Calculated properties

With DFT (PBEsol), we obtain for a neutral magnesium-on-silver antisite defect in Mg$_{5}$AgIn$_{4}$ (P4/mmm, No. 123) (40-atom cell) (remark: doubtful) an electronic DOS in a window of about ±0.4 eV centered on the Fermi energy of 0.348 states/eV per atom.